Calculated properties

- CuAuIn2S4 (No. 82): M06-2X calculated band gap 3.54 eV
- HfTa3In8 (No. 139): rev-vdW-DF2 (remark: doubtful: it includes the strain energy of another functional's geometry) heat of formation 0.07 eV per atom
- Cd4Zn3S7 (R3m): PBEsol me* 0.14 m0
- MoPd (Pmma): HSE06 calculated band gap 0.00 eV